The reaction Ru(C6H6)(chd) → C12H13Ru* + H* (by C-H scission; Ru(C6H6)(chd) = (benzene)(1,3-cyclohexadiene)ruthenium) on clean ruthenium (0001) surface (A = 1.01 nm² per cell) was studied in r2SCAN+rVV10 (remark: crowded by its periodic images), where its Bader net atomic charge of the reacting Ru at the saddle point equals 0.10 e, its Bader net atomic charge of the reacting C at the saddle point equals -0.29 e and its Bader net atomic charge of the reacting H at the saddle point equals -0.05 e.